DFT results

LiScTeS4 (Imma) was studied in DFT-HSE06, where its calculated band-gap energy equals 1.25 eV. Within r2SCAN+rVV10, monoclinic Na3Mg2PaTe6 (C2/m) is found to have a calculated band-gap energy of 1.28 eV. Within DFT-HSE06, orthorhombic K2TeO4 (Fddd) is found to have a calculated band-gap energy of 4.71 eV. tetragonal Ca2Ni3PdP4 (P-4m2) was studied in DFT-HSE06, where its calculated band-gap energy equals 0.00 eV. Within DFT-HSE06, monoclinic C4H8N4 (P21/c) is found to have a calculated band-gap energy of 6.30 eV. monoclinic PbHS (P21/c) was studied in DFT-HSE06, where its calculated band-gap energy equals 2.39 eV. orthorhombic Li2CuNbS4 (Pmn21) was studied in DFT-HSE06, where its calculated band-gap energy equals 2.45 eV. Within r2SCAN+rVV10, C6H4ClIO2S (P21/c) is found to have a calculated band-gap energy of 3.12 eV. triclinic KHg(HF2)F4 (P-1) was studied in DFT-HSE06, where its calculated band-gap energy equals 2.67 eV. Within DFT-HSE06, monoclinic Rb2SrCaBr6 (P21/c) is found to have a calculated band-gap energy of 5.89 eV. orthorhombic SrCa2H6 (Immm) was studied in DFT-HSE06, where its calculated band-gap energy equals 1.32 eV. Within DFT-HSE06, tetragonal LiCuAu2 (P4/mmm) is found to have a calculated band-gap energy of 0.00 eV.